GdNi4As2 (gadolinium nickel arsenide) (P4_2/mnm) | r2SCAN | calculated band gap: 0.00 eV
In2HfI6 (indium hafnium iodide) (R-3) | r2SCAN+rVV10 | electron mass (in the ab plane): 2.7 m_e | electron mass (along c): 2.2 m_e
Sc3Mg4Pd4 intermetallic (Immm) | r2SCAN | reflectance (450 nm): 46 % | reflectance (550 nm): 63 % | reflectance (633 nm): 68 % | reflectance (650 nm): 69 %
KCdBr2F (P2_1/m) | r2SCAN+rVV10 | electrons per atom (filled shells, K 3p): 6.0 | band centre from the valence band top (filled shells, K 3p): -11.04 eV | electrons per atom (filled shells, Cd 4d): 10 | band centre from the valence band top (filled shells, Cd 4d): -6.64 eV | electrons per atom (filled shells, Br 4p): 5.6 | band centre from the valence band top (filled shells, Br 4p): -1.18 eV
CsAlP2Se3S4 (C2) | r2SCAN+rVV10 | electron density of states mass: 1.7 m_e | effective density of conduction states at 300 K: 5.5e+19 per cm³ | distance to the next conduction band: 0.31 eV | hole mass: 2.4 m_e | hole density of states mass: 3.3 m_e | effective density of valence states at 300 K: 1.5e+20 per cm³
MnGa2Cl8 (manganese gallium chloride) (Pc) | HSE06 | calculated least direct gap: 5.18 eV
NbV2Pd8 intermetallic (C2/m) | r2SCAN | plasma frequency: 2.01 eV | rms Fermi velocity: 1.78 ×10⁵ m/s | resistivity times mean free path: 24.1 ×10⁻¹⁶ Ω m² | lowest plasma frequency: 1.88 eV | highest plasma frequency: 2.20 eV | resistivity times mean free path along best axis: 20.5 ×10⁻¹⁶ Ω m²
NaRa4Sb3O12 (Im-3m) | HSE06 | calculated band gap: 3.31 eV